DFT results

| Crystal | System | Method | Remark | Result |
|---|---|---|---|---|
| aqueous B-N scission with F⁻ as the etching species (B(OH)$_2$-NHSiH$_3$ cluster for SiBN) | 3 added explicit waters, c(etchant) = 1 mol/L, associative path instead of the lowest path located | r2SCAN-D4/SMD//B3LYP-D4 | this method missed its lab check | ΔG‡ at 25 °C (maximum rise in G from the reactants or any prior minimum) 66.9 kJ mol⁻¹ |
| aqueous cleavage of the Si-O bond of Si(OSiH3)(OH)2-OSiH3 (a cluster model of SiO2) by water (helped by NH4⁺) | 3 added explicit waters, c(etchant) = 1 mol/L, associative path instead of the lowest path located | r2SCAN-D4/SMD//B3LYP-D4 | this method missed its lab check | ΔG‡ at 25 °C (maximum rise in G from the reactants or any prior minimum) 80.0 kJ mol⁻¹ |
| the aqueous cleavage of the Sn-O bond of Sn(OH)3-OSn(OH)3 (a cluster model of SnO2) by acid hydrolysis with H3O⁺ | no further explicit waters, etchant at 1 mol/L, hydrolysis | LC-ωPBE-D3(BJ)/SMD//B3LYP-D4 | this method missed its lab check; the metal has fewer neighbors than in many solids, so may react far more easily than its film; the metal may hold too few waters; with so few waters the separated reactants lie too high, so the etchant seems too reactive; ωB97M-V's barriers on metals are below measured ones; forms with a further bridge, which can be much lower, were left out | ΔG‡ at 25 °C (maximum rise in G from the reactants or any prior minimum) 50.9 kJ mol⁻¹; log10 of the Eyring rate constant per bond (s⁻¹) at 25 °C and 1 M etchant 3.9 |
| aqueous-phase scission of the gallium–oxygen bond in Ga(OH)F(H$_2$O)-OGa(OH)$_2$(H$_2$O) (a molecular model for Ga$_2$O$_3$) by H$_2$O$_2$ (whose oxygen–oxygen bond stays intact) | microsolvated by 3 extra waters, 1 mol/L etchant, metal binds the entering ligand first | PBE0-D3(BJ)/SMD//B3LYP-D4 | this method missed its lab check; the metal has fewer neighbors than in many solids, so may react far more easily than its film; the metal may hold too few waters; ωB97M-V's barriers on metals are below measured ones; forms with a further bridge, which can be much lower, were left out | ΔG‡ at 25 °C (maximum rise in G from the reactants or any prior minimum) 45.9 kJ mol⁻¹; log10 of the Eyring rate constant per bond (s⁻¹) at 25 °C and 1 M etchant 4.8 |
| the aqueous cleavage of the Ga-N bond of Ga(OH)2(H2O)-NHGa(OH)2(H2O) (a cluster model of GaN) by H2O2 (keeping its O-O bond) | 3 further explicit waters, etchant at 1 mol/L, a path on which the metal first binds the new group | LC-ωPBE-D3(BJ)/SMD//B3LYP-D4 | this method missed its lab check; the metal has fewer neighbors than in many solids, so may react far more easily than its film; the metal may hold too few waters; ωB97M-V's barriers on metals are below measured ones; forms with a further bridge, which can be much lower, were left out | ΔG‡ at 25 °C (maximum rise in G from the reactants or any prior minimum) 78.0 kJ mol⁻¹; log10 of the Eyring rate constant per bond (s⁻¹) at 25 °C and 1 M etchant -0.9 |
| the aqueous cleavage of the Si-O bond of Si(OSiH3)(OH)2-OSiH3 (a cluster model of SiO2) by HF2⁻ | 3 further explicit waters, etchant at 1 mol/L, associative path | ωB97M-V/SMD//B3LYP-D4 | this method missed its lab check | ΔG‡ at 25 °C (maximum rise in G from the reactants or any prior minimum) 46.6 kJ mol⁻¹; log10 of the Eyring rate constant per bond (s⁻¹) at 25 °C and 1 M etchant 4.6; per-bond log_10(k$_{TST}$/L mol⁻¹ s⁻¹) at 25 °C in the dilute limit 4.6 |
| HF-induced splitting of SiH(GeH$_3$)$_2$-GeH$_3$ (SiGe model cluster) at its Si–Ge bond under aqueous conditions | 3 additional explicit waters, etchant concentration 1 mol/L, direct mechanism with no adduct formation, alternative to the lowest-energy path located | LC-ωPBE-D3(BJ)/SMD//B3LYP-D4 | this method missed its lab check; ωB97M-V's barriers for Ge and SiGe are far above those from measured etch rates | ΔG‡ at 25 °C (maximum rise in G from the reactants or any prior minimum) 128.5 kJ mol⁻¹ |
| the aqueous oxidation of the Ge-Si bond of GeH(SiH3)2-SiH3 (a cluster model of SiGe) by HO2⁻ | 3 further explicit waters, etchant at 1 mol/L, an alternative to the lowest path found, multistep oxidation | PBE0-D3(BJ)/SMD//B3LYP-D4 | this method missed its lab check; ωB97M-V's barriers for Ge and SiGe are far above those from measured etch rates | ΔG‡ at 25 °C (maximum rise in G from the reactants or any prior minimum) 39.9 kJ mol⁻¹ |
| cleavage of the Ge–Ge bond in the Ge cluster model GeH$_2$(OH)-GeH$_3$ by aqueous OH⁻ | 3 extra explicit H2O, [etchant] = 1 M, associative pathway | ωB97M-V/SMD//B3LYP-D4 | this method missed its lab check; ωB97M-V's barriers for Ge and SiGe are far above those from measured etch rates | ΔG‡ at 25 °C (maximum rise in G from the reactants or any prior minimum) 78.4 kJ mol⁻¹; log10 of the Eyring rate constant per bond (s⁻¹) at 25 °C and 1 M etchant -0.9; per-bond log_10(k$_{TST}$/L mol⁻¹ s⁻¹) at 25 °C in the dilute limit -0.9 |
| the aqueous cleavage of the Ge-Ge bond of Ge(GeH3)(OH)2-GeH3 (a cluster model of germanium) by OH⁻ | 3 further explicit waters, etchant at 1 mol/L, associative path | ωB97M-V/C-PCM//B3LYP-D4 | this method missed its lab check; ωB97M-V's barriers for Ge and SiGe are far above those from measured etch rates | ΔG‡ at 25 °C (maximum rise in G from the reactants or any prior minimum) 60.4 kJ mol⁻¹; log10 of the Eyring rate constant per bond (s⁻¹) at 25 °C and 1 M etchant 2.2 |
| aqueous-phase reaction of H2O with GeH$_2$F-GeH$_3$ (Ge cluster model) that breaks the Ge-Ge bond | 3 additional explicit water molecules, pure water, associative pathway, not the lowest one found | r2SCAN-D4/SMD//B3LYP-D4 | this method missed its lab check; rough, as a constrained structure stands in for a saddle; ωB97M-V's barriers for Ge and SiGe are far above those from measured etch rates | ΔG‡ at 25 °C (maximum rise in G from the reactants or any prior minimum) 142.0 kJ mol⁻¹ |
| reaction of HO$_2$⁻ with Si(OH)F-Si in aqueous solution (Si-Si bond oxidation, (100)-like edge of a Si10 cage cluster capped with H) | multistep oxidation in 1 M etchant with 3 extra explicit solvent waters | ωB97M-V/SMD//B3LYP-D4 | this method missed its lab check; rough, as its top isn't a saddle | ΔG‡ at 25 °C (maximum rise in G from the reactants or any prior minimum) 36.9 kJ mol⁻¹; log10 of the Eyring rate constant per bond (s⁻¹) at 25 °C and 1 M etchant 6.3 |
| wet chemical oxidation of the Si-Si bond in silicon (cluster model Si(SiH$_3$)(OH)$_2$-SiH$_3$) by aqueous HO$_2$⁻ | multistep oxidation in 1 M etchant with 3 extra explicit solvent waters | ωB97M-V/C-PCM//B3LYP-D4 | this method missed its lab check | ΔG‡ at 25 °C (maximum rise in G from the reactants or any prior minimum) 30.4 kJ mol⁻¹; log10 of the Eyring rate constant per bond (s⁻¹) at 25 °C and 1 M etchant 7.5 |
| the aqueous cleavage of the B-O bond of B(OH)2-OSi(OH)3 (a cluster model of borosilicate glass) by F⁻ | 3 further explicit waters, etchant at 1 mol/L, associative path | r2SCAN-D4/SMD//B3LYP-D4 | this method missed its lab check | ΔG‡ at 25 °C (maximum rise in G from the reactants or any prior minimum) 58.5 kJ mol⁻¹; log10 of the Eyring rate constant per bond (s⁻¹) at 25 °C and 1 M etchant 2.6 |
| the aqueous cleavage of the Si-O bond of Si(OH)3-OSi(OH)3 (a cluster model of SiO2) by acid hydrolysis with H3O⁺ | 3 further explicit waters, etchant at 1 mol/L, an alternative to the lowest path found, associative path | r2SCAN-D4/SMD//B3LYP-D4 | this method missed its lab check; probably too high, as the hydronium must stay beside the bond | ΔG‡ at 25 °C (maximum rise in G from the reactants or any prior minimum) 83.1 kJ mol⁻¹ |
| H$_3$PO$_4$-induced splitting of Y(OH)$_2$(H$_2$O)-OY(OH)$_2$(H$_2$O) (Y$_2$O$_3$ model cluster) at its Y–O bond under aqueous conditions | 3 additional explicit waters, etchant concentration 1 mol L⁻¹, via initial coordination of the entering ligand to the metal, not the lowest route located | ωB97M-V/SMD//B3LYP-D4 | this method missed its lab check; rough, as a constrained structure stands in for a saddle; the metal has fewer neighbors than in many solids, so may react far more easily than its film; the metal may hold too few waters; ωB97M-V's barriers on metals are below measured ones; forms with a further bridge, which can be much lower, were left out | ΔG‡ at 25 °C (maximum rise in G from the reactants or any prior minimum) 57.9 kJ mol⁻¹ |